Crystal & Space group & Case & Theory & Remark & Result & lab value \\
\hline
CsAgBr$_2$ & P2$_1$/m & Br-site S (4-fold site), 1/16 substitution & LAK & - & calculated largest gap near E$_F$ 2.612 eV; calculated energy separation between the highest filled and lowest empty states 0.000 eV & - \\
C49-TiSi$_2$(001) surface & - & 8.8 Å thick & LDA & - & ⟨d$_{NN}$⟩ 2.444 Å; z$_{max}$ − z$_{min}$ of the slab's atomic positions 7.278 Å; closest atom–atom distance 2.345 Å & - \\
La4BiSb & I4mm & neutral Bi vacancy, 30-atom cell & PBEsol & - & density of states within about 0.4 eV of the Fermi energy 1.325 states/eV per atom & - \\
orthorhombic Ag$_2$SO$_4$(001) surface & Fddd & 12.3 Å thick & PBE & - & surface formation energy 0.30 J/m² & - \\
2H-BaCoO3 & P63/mmc & neutral O vacancy, 30-atom cell, from the pure elements & PBEsol & - & formation energy E$_f$ 2.34 eV & - \\
TiMoN$_2$ & P$\bar{6}$m2 & N-site C, biaxial ε$_∥$ = +0.8% on (0001), 12.5% C & PBE & - & density of states within about 0.4 eV of the Fermi energy 0.385 states/eV per atom & - \\
inverse Heusler Mn$_2$CoSi(110) surface & - & 4.0 Å thick & r2SCAN & - & electron work function 4.24 eV & - \\
TiSnS$_3$Te & P3m1 & neutral Ti monovacancy, 24-atom simulation cell & PBE+D3(BJ) & - & mean outward displacement of first-shell atoms from the defect site -0.051 Å; maximum host-atom displacement Δr$_{max}$ 0.341 Å & - \\
InCu$_3$O$_2$ & R$\bar{3}$m & - & r2SCAN & - & cell volume per atom 15.7 A^3/atom & - \\
NaGa$_4$ & I4/mmm & - & LDA & - & density of states within about 0.4 eV of the Fermi energy 0.234 states/eV per atom & - \\
pyrite FeS$_2$ & Pa$\bar{3}$ & - & LDA & - & calculated band-gap energy 0.37 eV & - \\
HfSiO4 & I41/amd & (110) surface, 11.6 Å film & PBEsol & - & electron affinity (EA) 3.35 eV & - \\
α-AgF2 & Pbca & sheet, 2 layers & rev-vdW-DF2 & - & density of states within about 0.2 eV of the Fermi energy 0.560 states/eV per atom & - \\
ZrAs$_2$ & Pnma & - & PBEsol & - & formation energy per atom -0.93 eV atom⁻¹ & - \\
SrAu$_2$O$_4$ & I4$_1$/a & - & WC & doubtful: it includes the strain energy of another functional's geometry & formation energy per atom -1.16 eV atom⁻¹ & - \\
LiC & Immm & C-site B, 1/16 substitution & r2SCAN & - & total spin magnetic moment of the cell 1 μ_B; largest local spin magnetic moment μ$_{spin}$ 0.371 μ_B & - \\
Mn$_2$IrGe(110) surface & F$\bar{4}$3m & 6.2 Å thick & PBEsol & - & density of states within about 0.2 eV of the Fermi energy 1.048 states/eV per atom; spin polarization near the Fermi level -21.46 %; largest local spin magnetic moment μ$_{spin}$ 3.444 μ_B & - \\
Ta$_2$WMo$_2$(100) surface & C2/m & 6.5 Å thick & PBEsol & - & calculated band-gap energy 0.00 eV & - \\
NiPt(11$\bar{2}$0) surface & R$\bar{3}$m & 8.0 Å thick & PBE & doubtful: it includes the strain energy of another functional's geometry & surface formation energy 2.03 J/m² & - \\
Hf$_5$Nb$_3$C$_8$ & P4/mmm & C-site P (site 5 of 5), x_P = 6.25% & PBEsol & - & density of states within about 0.4 eV of the Fermi energy 0.278 states/eV per atom & - \\
GaB$_2$As$_3$ & P3m1 & neutral F at an interstitial site, 36-atom simulation cell & LDA & - & density of states within about 0.4 eV of the Fermi energy 0.062 states/eV per atom & - \\
Pt$_3$SSe$_5$ & P3m1 & neutral Pt monovacancy (site 2 of 3), vs. pure elements, 36 atoms/cell & optB88-vdW & doubtful: it includes the strain energy of another functional's geometry & formation energy E$_f$ 2.15 eV & - \\
corundum (Al$_2$O$_3$) & - & (0001) face, 8.8 Å thick & PW91 & - & calculated band-gap energy 4.68 eV & bulk Al2O3 (α, R-3c): band gap 8.7 eV (single crystal) \\
BTaO$_4$(110) surface & I4$_1$/amd & 13.2 Å thick & PBE & - & electron affinity (EA) 4.61 eV & - \\
TiSi & Cmmm & (100) surface, 9.0 Å film & SevenNet-l3i5 (machine-learned potential) & - & surface formation energy 1.39 J/m² & - \\
ordered Zr$_{0.2}$Ti$_{0.8}$N(001) surface & I4/m & 8.6 Å thick & r2SCAN & doubtful: it includes the strain energy of another functional's geometry & surface formation energy 1.44 J/m² & - \\
HfN & P6$_3$/mmc & - & PBE & - & lattice parameter a 3.159 Å; c-axis lattice parameter 5.452 Å; density 13.56 g/cm³; ⟨d$_{NN}$⟩ 2.277 Å; closest atom–atom distance 2.277 Å & HfN (NaCl type, Fm-3m): density 13.8 g/cm³ (X-ray density) \\
HfNbCN(11$\bar{2}$0) surface & R3m & 8.0 Å thick & PBE & - & surface formation energy 2.88 J/m² & - \\
Ag$_3$Zn(111) surface & Pm$\bar{3}$m & 9.2 Å thick & PBEsol & - & ⟨d$_{NN}$⟩ 2.804 Å; z$_{max}$ − z$_{min}$ of the slab's atomic positions 6.925 Å; closest atom–atom distance 2.795 Å & - \\
CoCu(11$\bar{2}$0) surface & P$\bar{6}$m2 & 9.9 Å thick & RPBE & - & total magnetic moment per atom 0.81 μB per atom & - \\
ordered WS$_{1.5}$Te$_{0.5}$ & Pmn2$_1$ & sheet, 2 ML & PBE+D3(BJ) & doubtful & E$_{vac}$ − E$_{VBM}$ 5.72 eV & - \\
ordered Hf$_{0.5}$Ti$_{0.5}$SSe & Pm & - & PBEsol & doubtful: it includes the strain energy of another functional's geometry & formation energy per atom -1.40 eV atom⁻¹ & - \\